Simulation summary

r²SCAN run on B substituting for Si at the (011) twin boundary in C54 TiSi2, 0.88 solute atoms per nm², with a the shortest axis and c the longest (remark: not checked against measurements) finished: segregation energy at the most favourable site relative to the corresponding bulk TiSi2 site, negative if bound = -0.58 eV